Calculated properties

Ti₂BaO₅ (Pnma, No. 62); HSE06; magnetization M 0.00 Bohr magnetons per atom
NiSiO₃ (C2/c, No. 15), (110) slab; r²SCAN+U (remark: with the H2O split); H₂O adsorption energy at a metal or metalloid cation site -1.64 eV; cation-site adsorption energy of CO relative to that of H₂O 1.01 eV